Computed values

According to r²SCAN, a neutral Y-on-Tl antisite defect in AuCu3-type Tl3Y (cell size N_atoms = 32) has a density of states within about 0.4 eV of the Fermi energy of 0.489 states/eV per atom.